| compound | space group | case | method | remark | result |
|---|---|---|---|---|---|
| PdS | P42/mmc, No. 131 | - | DFT-PBEsol | - | elastic constant C44 12.69 GPa; Poisson's ratio (Hill average) 0.418; longitudinal speed of sound in a polycrystal 4.776 km/s; transverse speed of sound in a polycrystal 1.794 km/s; elastic Debye temperature 229.7 K |
| TaNbSeSTe2 | P3m1 | P substituting for S (next to 3 Nb), 1 in 6 | optB88-vdW | - | density of states within about 0.4 eV of the Fermi level 0.723 states/eV per atom |
| AlGaN2 | Pmn21, No. 31 | - | DFT-PBEsol | - | volume 10.9 Å³/atom |
| AsGa2In2P2Sb | Cm, No. 8 | - | PET-OMAD-S+D3(BJ) (machine-learned potential) | - | formation energy -0.12 eV/atom |
| AlSb | F-43m | (110) surface, 6.5 Å film | DFT-r2SCAN | - | mean distance to the nearest neighbour 2.666 Å; distance between the film's outermost nuclei 4.870 Å; shortest distance between two atoms 2.654 Å |
| Be4NiSi | F-43m, No. 216 | neutral antisite Be on the Ni sublattice, 24-atom cell | MS2 | - | density of states within about 0.4 eV of the Fermi level 0.227 states/eV per atom |
| tetragonal γ-AlLiO2(0 0 1) slab | - | 11.0 Å film | RPBE | doubtful: it includes the strain energy of another functional's geometry | surface energy 1.65 J/m2 |
| Cd3S3TeZn | R3m, No. 160 | - | DFT-PBEsol | - | mean electron effective mass 0.10 m_e |
| MgN2Ti(0 0 1) slab | Pnma, No. 62 | 10.7 Å film | DFT-PBE | - | electron affinity 2.82 eV |
| N3NaSi2 | Cmc21, No. 36 | - | revTPSS | - | calculated band gap 4.32 eV |
| K2PtF6 | P-3m1 | O substituting for F, 8.33% O | HSE06@PBE | - | calculated gap between filled and empty levels 2.288 eV; net spin moment of the cell 1 μB; largest spin moment on one atom 0.386 μB |
| Al2Ga3N5 | Cm, No. 8 | - | DFT-PBEsol | - | lattice constant a 10.44 Å; lattice constant b 3.149 Å; lattice constant c 7.709 Å; β of the conventional cell 119.5 ° |
| IrO6W | P4/mmm, No. 123 | neutral antisite W on the Ir sublattice, 32-atom cell | DFT-r2SCAN | - | density of states within about 0.4 eV of the Fermi level 0.367 states/eV per atom |
| MgZn2S2Se | P3m1 | (11-20) surface, 3.9 Å film | DFT-PBEsol | - | calculated band gap 2.79 eV |
| CeAuSn | P63mc | La substituting for Ce, 25% La | DFT-r2SCAN | - | density of states within about 0.4 eV of the Fermi level 0.447 states/eV per atom; spin polarisation near the Fermi level 68.69 %; net spin moment of the cell 3.119 μB; largest spin moment on one atom 1.024 μB |
| MnP-type IrSi(1 0 0) slab | Pnma, No. 62 | 8.4 Å film | DFT-PBE | - | density of states within about 0.2 eV of the Fermi level 0.641 states/eV per atom |